DFT results

Crystal & Case & Functional & Perpendicular height of boron measured from the outermost atoms of the clean surface [Å] & Nearest-neighbor B–Ru distance [Å] & AIM atomic charge q_B [e] \\
\hline
subsurface B interstitial in Ru(0001) & 1.7 B atoms/nm², most stable site up to 2.15 Å deep & rev-vdW-DF2 & -0.56 & 1.94 & 0.18 \\